| crystal | space group | functional | discrepancy between the Ni d states below E_F and those of Cu [eV] |
|---|---|---|---|
| Nb7Ni6 | R-3m, No. 166 | r2SCAN | 0.74 |
| NiNbTe2 | Pmna, No. 53 | r2SCAN | 0.86 |
| ThNi2P2 | Pnma | r2SCAN | 0.54 |
| NiAsP | P2/m | r2SCAN | 0.23 |
| m-Ni4B3 | - | r2SCAN | 0.58 |